Calculated properties

LiBa2AgP2 (space group P-6m2) by PBEsol => volume per atom 24.8 Å³/atom
ordered In2S1.5Se1.5 (space group Pm, #6) by r2SCAN+D3(BJ) => harmonic mean of the directional hole effective masses 0.635 m0
ordered As2S1.5Te1.5 (space group Cm, #8), isolated sheet, 2L by PET-OMAD-S+D3(BJ) (machine-learned potential) => energy of cleavage 0.78 J/m²
Co3CuN (space group Pm-3m) by PBEsol => average DOS within approximately ±0.4 eV of the Fermi level 1.093 states/eV per atom, spin polarization near E_F -52.58 %, maximum local spin moment 1.251 μB
ordered Ba2.5Sr0.5Mg2 (space group P4/mmm, #123), Li dopant on a Mg site (site 1 of 2), on 1 of 16 sublattice sites by PBEsol => substitution energy 0.20 eV
AgMnSe2 (space group P-3m1), (10-10) surface, 13.0 Å film by PBEsol+DMFT => largest long-lived d-shell local moment in the paramagnetic state 4.056 μB, maximum short-time (τ = 0) d-shell moment 4.156 μB
CuSnBiTe3 (space group P21/m, #11) by vdW-DF2 (remark: doubtful: it includes the strain energy of another functional's geometry) => heat of formation 0.05 eV atom⁻¹
FeGe2 (space group I4/mcm), Cr substituting for Fe, 1 in 8 by PBEsol => lattice parameter a 5.830 Å, lattice constant c 4.875 Å, ⟨d_NN⟩ (dopant site, 10-fold coordination) 2.504 Å, change in average atomic volume 0.728 %
YMnSi (space group Pnma), neutral Mn vacancy, 24-atom cell, from the pure elements by PBEsol => E_f 1.03 eV
Ba2SrIn2As4 (space group C2/m) by r2SCAN => volume per atom 30.4 Å³/atom
ZnO2(110) (space group Pa-3, #205), 8.6 Å thick film by LAK => IP 5.65 eV
InGa2Al2Sb5(010) (space group Cm, #8), 6.6 Å thick film by HSE06 => calculated E_gap 0.57 eV